Calculations on a Pb_{Pt} center in fluorite-type PtGa2 [Fm-3m] (1 out of 8) with r2SCAN yield a cell parameter a of 6.028 Å, an average of the 8 shortest interatomic distances from the doping site of 2.897 Å and a volume change per atom of 4.849 %.
With PBE, we obtain for Ti3CN2 [P-3m1] a cell parameter a of 3.023 Å, a c of 7.409 Å, a ρ_calc of 5.199 g/cm³, an average nearest-neighbor distance of 2.127 Å and a minimum interatomic distance of 2.122 Å.